Simulation summary

Compound	Symmetry	Case	Functional	Result
W$_{2}$SnS$_{8}$	P-3m1	-	MS1	density of electronic states g(E) within roughly 0.4 eV on either side of the Fermi level 0.479 states/eV per atom
Pd12AuSn3	P4/mmm	+2% uniaxial strain along [001], other dimensions held	PBEsol	density of electronic states g(E) within roughly 0.4 eV on either side of the Fermi level 0.753 states/eV per atom; energy relative to the unstrained structure 4.154 meV atom⁻¹; uniaxial stress σ (positive in tension) 4.274 GPa
BiBa$_{4}$O$_{6}$	R-3c	under biaxial strain of -2.4% in the (10-10) plane	BLYP	density of electronic states g(E) within roughly 0.4 eV on either side of the Fermi level 0.235 states/eV per atom
Ni$_{6}$Ru$_{2}$Si$_{3}$Ge	Pm	-	v2-sregTM	density of electronic states g(E) within roughly 0.4 eV on either side of the Fermi level 0.611 states/eV per atom
Ir$_{9}$TaV$_{2}$	P4/mmm	-	LDA	density of electronic states g(E) within roughly 0.4 eV on either side of the Fermi level 0.586 states/eV per atom
Ta$_{8}$BP$_{3}$	P422	-	LDA	density of electronic states g(E) within roughly 0.4 eV on either side of the Fermi level 0.550 states/eV per atom
germanium diphosphide	Pa-3	-	rSCAN	density of electronic states g(E) within roughly 0.4 eV on either side of the Fermi level 0.224 states/eV per atom
PdCo$_{2}$Se$_{4}$	P1	P1 ordered phase	HSE06	density of electronic states g(E) within roughly 0.4 eV on either side of the Fermi level 0.274 states/eV per atom
Nb$_{6}$HfC$_{2}$N$_{5}$	Imm2	pressure: 12 GPa	HSE06	density of electronic states g(E) within roughly 0.4 eV on either side of the Fermi level 0.328 states/eV per atom
Ir6SnGe	P42/mcm	-	LDA	density of electronic states g(E) within roughly 0.4 eV on either side of the Fermi level 0.715 states/eV per atom
Zr	Fm-3m	-	WC	density of electronic states g(E) within roughly 0.4 eV on either side of the Fermi level 1.428 states/eV per atom
Ni2In-type Mn2Sn	P63/mmc	spins ferromagnetic	vdW-DF-C09	density of electronic states g(E) within roughly 0.4 eV on either side of the Fermi level 0.871 states/eV per atom; spin polarization ratio near the Fermi energy -29.13 %; largest single-site spin moment (m$_{max}$) 2.965 μB